| Formula | System | Theory | Remark | Result |
|---|---|---|---|---|
| surface-hydroxylated m-HfO2(-111) (2.3 OH_t and 2.3 OH_br per nm²) | Cl atom (in Cl3Zr; bonded to Zr) of the adsorbed product of the step O-H* + ZrCl4 → O-ZrCl3* + HCl, θ = 0.76 nm⁻² | r2SCAN+rVV10 | the product may have lower forms | bond distance R(Cl–Zr) 2.37 Å; height relative to the topmost heavy atom of the surface before adsorption 2.6 Å |
| Ru(0001), with a quarter layer of O in hcp hollows (2×2) | Cl atom (bonded to Zr, and to Ru of the surface; one of 2 alike) of intact adsorbed ZrCl4, coverage 0.99 per nm² | r2SCAN+rVV10 | - | bond distance R(Cl–Zr) 2.55 Å; interatomic distance of the Cl-Ru bond (adsorbate to substrate) 2.48 Å; height relative to the topmost heavy atom of the surface before adsorption 1.3 Å |
| bare a-InGaZnO4 | Cl atom (bonded to Zr, and to Zn of the surface) of intact adsorbed ZrCl4, θ = 0.86 nm⁻² | r2SCAN+rVV10 | one small patch, and a learned potential made the glass | bond distance R(Cl–Zr) 2.57 Å; interatomic distance of the Cl-Zn bond (adsorbate to substrate) 2.30 Å; height relative to the topmost heavy atom of the surface before adsorption 0.6 Å |
| bare Pnma-NiSi(010) (shortest cell edge along b) | Cl atom (bonded to Zr, and to 2 Ni of the surface) of intact adsorbed ZrCl4, θ = 0.89 nm⁻² | r2SCAN+rVV10 | the thin slab distorts; the surface is metastable, as it has a lower form; a bond of the surface opens | bond distance R(Cl–Zr) 2.55 Å; shortest Cl–Ni bond length to the surface 2.29 Å; maximum bond length r_max(Cl–Ni_surf) 2.31 Å; height relative to the topmost heavy atom of the surface before adsorption 1.9 Å |
| hydroxyl-covered monoclinic ZrO2(-111) with a bridging OH density of 4.5 × 10¹⁴ cm⁻² | Cl atom (bonded to Zr of the surface; accepting 2 H bonds from O) of reacted HCl (split into Cl (on Zr) and H (on O)), θ = 0.75 nm⁻² | r2SCAN+rVV10 | other products may be lower | interatomic distance of the Cl-Zr bond (adsorbate to substrate) 2.60 Å; length of the shortest hydrogen bond accepted from O (H to acceptor) 2.14 Å; height relative to the topmost heavy atom of the surface before adsorption 0.9 Å |
| Si(100)-(2×1), with one NH2 and one H on each dimer, and every NH2 on the same side of the row | Cl atom (bonded to Zr; one of 4 alike) of intact adsorbed ZrCl4, coverage 0.85 per nm² | r2SCAN+rVV10 | - | bond distance R(Cl–Zr) 2.38 Å; height relative to the topmost heavy atom of the surface before adsorption 3.0 Å |
| adsorbate-free Ir(111) | Cl atom (bonded to Zr) of intact adsorbed ZrCl4, θ = 0.98 nm⁻² | r2SCAN+rVV10 | - | bond distance R(Cl–Zr) 2.35 Å; height relative to the topmost heavy atom of the surface before adsorption 4.0 Å |
| CoSi2(111) (bare, Si-Co-Si termination) | Cl atom (in Cl3Zr; bonded to Zr, and to Si of the surface; one of 2 alike) of reacted ZrCl4 (split into Cl3Zr (on Co and Si) and Cl (on Co and Si)), θ = 0.91 nm⁻² | r2SCAN+rVV10 | other products may be lower | bond distance R(Cl–Zr) 2.56 Å; interatomic distance of the Cl-Si bond (adsorbate to substrate) 2.30 Å; height relative to the topmost heavy atom of the surface before adsorption 2.2 Å |